First-principles data

Crystal	Symmetry	System	Theory	Remark	Result
rhombohedral bismuth scandium oxide (BiScO3)	No. 161	point defect O_i	HSE	-	transition level above valence band (0/-2) 1.72 eV; transition level below conduction band (0/-2) 2.57 eV
orthorhombic Ga9Ho3Pt2	No. 71	point defect Va_Ho (q = 0), Ho-rich chemical potentials, position 4i, (x, y, z) = (0, 0, 0.32)	r²SCAN	-	unrelaxed formation energy 3.48 eV; change of net moment without 4f moments 0.0 μB
MgMnSb2S4Br2	C2/m	-	r²SCAN+rVV10	-	formation energy -0.92 eV/atom
tetragonal dimagnesium titanate (Mg2TiO4)	No. 91	(001)-oriented surface, terminated by a half-occupied layer of Mg, with O beneath, from the bulk band edges	r²SCAN	-	ionization potential 6.53 eV
beta-gallium sesquiselenide	No. 9	point defect Ga_i	r²SCAN with HSE06 band edges	-	emission width at 300 K (hole capture at charge +2) 0.38 eV
beta-trisilicon tetranitride	-	C_Si-Va_N complex	HSE	C_Si–v_N(-3) can rearrange into a lower defect; C_Si–v_N can rearrange into a lower defect; shallow levels aren't counted	lowest stable charge -3 e
orthorhombic Ag3NaO2	No. 72	(110)-oriented surface, O-terminated, with Na2Ag2 beneath and, on the other side, O-terminated, with 4 Ag beneath	r²SCAN	-	mean surface energy 0.61 J/m²; mean tensile surface stress averaged over directions 0.2 N/m
tetragonal GePr5Si2	No. 140	(110)-oriented surface, terminated by a half-occupied layer of Pr, with Pr2Ge2 beneath	r²SCAN	-	work function 2.94 eV